orthorhombic CsHF2 in Immm by r2SCAN => ρ 3.35 g/cc, cohesive energy of the solid 3.60 eV atom⁻¹; vs experiment: CsHF2 (I4/mcm): density = 3.86 g/cm³